First-principles data

Within r2SCAN with HSE06 band edges, the point defect La$_{\mathrm{Nb}}$ in Ba$_2$LaNbO$_6$ (C2/m) (remark: further charges may be stable) is found to have a spectral width of the emission at room temperature (e⁻ capture, initial q = -1) of 0.44 eV.
Within r2SCAN meta-GGA, the (111) surface of Ba$_2$CaReO$_6$ (P$\bar{1}$) (outermost layer a half-occupied layer of Ca, subsurface Ba) is found to have a WF of 1.8 eV.
Within HSE06 hybrid DFT, the (010) surface of ordered GeTe$_{0.5}$Se$_{0.5}$ (Pmc2$_1$) (outermost layer GeTe, subsurface GeSe, from the bulk band edges) is found to have an ionization potential (IP) of 4.7 eV.
The point defect N$_{\mathrm{i}}$ in chalcopyrite Ga$_{0.5}$Al$_{0.5}$N was studied in HSE06 hybrid DFT, where its trap level E$_t$ − E$_v$ (2+/+) equals 0.48 eV, its trap depth E$_c$ − E$_t$ (2+/+) equals 3.75 eV, its trap level E$_t$ − E$_v$ (+/0) equals 2.07 eV, its trap depth E$_c$ − E$_t$ (+/0) equals 2.16 eV, its trap level E$_t$ − E$_v$ (0/−) equals 3.18 eV and its trap depth E$_c$ − E$_t$ (0/−) equals 1.05 eV.
Within r2SCAN+rVV10, the (201) surface of Ba$_3$AlAs$_3$ (Cmce) (outermost layer Ba, subsurface As, Ba, As, Al, Ba, As and Ba, from the bulk band edges) is found to have a CBM depth below vacuum of 2.1 eV.
The point defect Te$_{\mathrm{Cd}}$ in ordered Hg$_{0.125}$Cd$_{0.875}$Te (F$\bar{4}$3m) (24g site at (0.0, 0.25, 0.25)) was studied in HSE06 hybrid DFT (remark: further charges may be stable), where its spectral width of the emission at room temperature (e⁻ capture, initial q = +1) equals 0.34 eV.
Within r2SCAN with HSE06 band edges, Cu on Al's site in delafossite CuAlO2 (R-3m) (remark: further charges may be stable) is found to have a number of unpaired electrons (q = 0) of 2, a number of unpaired electrons (q = -1) of 1 and a number of unpaired electrons (q = -2) of 0.00.
The (100) surface of cubic CaTiO3 (Pm-3m) (ending in CaO over TiO2, from the bulk band edges) was studied in HSE06 hybrid DFT, where its CBM depth below vacuum equals 1.9 eV.
The point defect H$_{\mathrm{i}}$ in RbKS (Pnma) was studied in r2SCAN+rVV10 with HSE06 band edges, where its trap level E$_t$ − E$_v$ (+/0) equals 1.99 eV and its trap depth E$_c$ − E$_t$ (+/0) equals 1.42 eV.
Within r2SCAN with HSE06 band edges, the point defect F$_{\mathrm{Cl}}$ in matlockite-type strontium chloride fluoride (optimal growth conditions for forming the defect) is found to have an E$_{form}$ at the VBM (q = 0) of 0.67 eV, an E$_{form}$ at the VBM (q = -1) of 7.89 eV and an E$_{form}$ at the VBM (q = -2) of 15.45 eV.
The point defect Ti$_{\mathrm{Ta}}$ in M-LiTa$_3$O$_8$ (Wyckoff position 8f (0.24, 0.09, 0.75)) was studied in r2SCAN with HSE06 band edges, where its ZPL position for electron capture by a center of charge 0 equals 3.93 eV, its reorganization energy for electron capture by the q = 0 defect equals 1.31 eV, its average phonon energy for electron capture in charge state 0 equals 61 meV, its lower bound on the Huang–Rhys factor S for electron capture in charge state 0 equals 21.6, its classical nonradiative multiphonon (NMP) barrier for electron capture in charge state 0 equals 1.31 eV and its emission maximum assuming radiative electron capture by a center of charge 0 equals 2.62 eV.
The (150) surface of LaMnSi$_2$ (Cmcm) (outermost layer Mn, subsurface Si) was studied in r2SCAN meta-GGA, where its magnetic moment within the atomic spheres of the uppermost Mn atoms equals 3.87 μ_B.
Within r2SCAN+rVV10 with HSE06 band edges, the point defect H$_{\mathrm{i}}$ in NbSeCl$_3$ (P2/c) is found to have a number of unpaired electrons (q = +1) of 0.00, a number of unpaired electrons (q = 0) of 1 and a number of unpaired electrons (q = -1) of 0.00.
Within r2SCAN+rVV10 with HSE06 band edges, Co replacing Mg in Cu2 Mg1 S1 Si1 Te3 (Cm, #8) is found to have a number of unpaired electrons (q = 0) of 3 and a number of unpaired electrons (q = -1) of 2.
The point defect V$_{\mathrm{Sb}}$ in ordered In$_{0.25}$Al$_{0.75}$Sb (P$\bar{4}$3m) (optimal growth conditions for forming the defect) was studied in r2SCAN+rVV10 with HSE06 band edges (remark: further charges may be stable), where its E$_{form}$ at the VBM (q = +3) equals 2.90 eV, its E$_{form}$ at the VBM (q = +2) equals 2.88 eV, its E$_{form}$ at the VBM (q = +1) equals 2.49 eV, its E$_{form}$ at the VBM (q = 0) equals 3.07 eV, its E$_{form}$ at the VBM (q = -1) equals 3.63 eV and its E$_{form}$ at the VBM (q = -2) equals 4.97 eV.
The (221) surface of La3VO6 (Cmc21) (ending in O over O and O, from the bulk band edges) was studied in r2SCAN+U, where its ionization potential (IP) equals 3.2 eV.
A substitutionally disordered alloy of Ni$_{0.375}$Mg$_{0.625}$TiO$_3$ (R$\bar{3}$) was studied in r2SCAN+U, where its formation energy equals -3.0 eV/atom.
Br on S's site in FeAsS (P21/c) was studied in r2SCAN with HSE06 band edges, where its zero-phonon energy for hole capture at a centre of charge 0 equals 0.72 eV, its Franck-Condon shift d$_{FC}$ for capture of a hole by a center of charge 0 equals 0.15 eV, its avg. phonon energy (h⁺ capture at q = 0) equals 37 meV, its lower limit on the Huang–Rhys factor for hole capture by a center of charge 0 equals 4.1, its classical barrier height E$_b$ for nonradiative h⁺ capture at q = 0 equals 0.52 eV and its emission peak energy for radiative hole capture in charge state 0 equals 0.56 eV.
The point defect H$_{\mathrm{i}}$ in Mg$_2$Si$_2$As$_3$P (C2) (optimal growth conditions for forming the defect) was studied in r2SCAN with HSE06 band edges, where its E$_{form}$ at the VBM (q = +1) equals 0.59 eV and its E$_{form}$ at the VBM (q = -1) equals 2.98 eV.
S on O's site next to Ti on Ga's site in β-Ga2O3 (C2/m) was studied in r2SCAN meta-GGA, where its metastable trap level E$_t$ − E$_v$ (4+/3+) equals -0.27 eV, its metastable trap level E$_t$ − E$_v$ (3+/2+) equals 0.71 eV and its metastable trap level E$_t$ − E$_v$ (2+/+) equals 0.05 eV.
The (110) surface of ordered Hf$_{0.2}$Zr$_{0.8}$N (I4/m) (outermost layer ZrN, subsurface ZrN and HfN) was studied in r2SCAN meta-GGA, where its surface energy equals 2.3 J m⁻².
The point defect Cl$_{\mathrm{O}}$ in calcium ferrite-type strontium scandate (Wyck. 4c, x/a = 0.29, y/b = 0.25, z/c = 0.84) was studied in r2SCAN with HSE06 band edges (remark: further charges may be stable), where its emission bandwidth at room temperature for hole capture by a center of charge 0 equals 0.57 eV.
Within r2SCAN+rVV10, the (001) surface of Cs$_3$HgCl$_5$ (Pnma) (outermost layer Cl, subsurface Cl and 2 Cs) is found to have an outward relaxation of surface Cl atoms relative to the slab center of -0.07 Å.
Within r2SCAN+rVV10 with HSE06 band edges, Te on Sb's site in tetradymite-type Sb2Te2Se (R-3m) (remark: further charges may be stable) is found to have a trap level E$_t$ − E$_v$ (+/−) of 0.29 eV and a trap depth E$_c$ − E$_t$ (+/−) of 0.06 eV.
Within r2SCAN meta-GGA, the (0001) surface of beta-tantalum heminitride (outermost layer a half-occupied layer of N, subsurface 3 Ta) is found to have a WF of 4.8 eV.
Within r2SCAN meta-GGA, the (010) surface of CoSb2 (Pnnm) (ending in Sb over Co) is found to have a WF of 4.8 eV.
Within r2SCAN+rVV10, a hole trapped by its own lattice distortion in C$_2$H$_4$K$_2$N$_2$O$_5$ (P2$_1$/c) is found to have an energy gain of the trapped state over the delocalized state of 0.91 eV, a level energy relative to the VBM (E − E$_{VBM}$) of 2.06 eV and a lattice deformation energy of 1.15 eV.
The (011) surface of BaAu$_2$SiTe$_4$ (I222) (outermost layer a half-occupied layer of Ba, subsurface Te, from the bulk band edges) was studied in r2SCAN+rVV10, where its CBM depth below vacuum equals 3.3 eV.
Within r2SCAN with HSE06 band edges, the point defect Ni$_{\mathrm{Ta}}$ in baddeleyite-type tantalum oxide nitride (remark: further charges may be stable) is found to have a trap level E$_t$ − E$_v$ (3+/2+) of 0.99 eV, a trap depth E$_c$ − E$_t$ (3+/2+) of 2.14 eV, a trap level E$_t$ − E$_v$ (2+/+) of 1.35 eV, a trap depth E$_c$ − E$_t$ (2+/+) of 1.77 eV, a trap level E$_t$ − E$_v$ (+/2−) of 1.54 eV and a trap depth E$_c$ − E$_t$ (+/2−) of 1.58 eV.
The point defect N$_{\mathrm{Te}}$ in CuAlTeSe (Cc) (optimal growth conditions for forming the defect) was studied in r2SCAN with HSE06 band edges, where its formation energy with the Fermi level at midgap equals 2.16 eV.
The (21-31) surface of Li(O2)4 (R-3m) (ending in half a plane of O over half a plane of O and 2 O) was studied in r2SCAN+rVV10, where its mean E$_{surf}$ equals 0.26 J m⁻² and its half the trace of the mean surface stress tensor (tensile positive) equals 0.0 N/m.
The (102) surface of Cu2AlBS4 (I-4) (ending in S over Cu2AlBS2, from the bulk band edges) was studied in r2SCAN meta-GGA, where its CBM depth below vacuum equals 3.5 eV.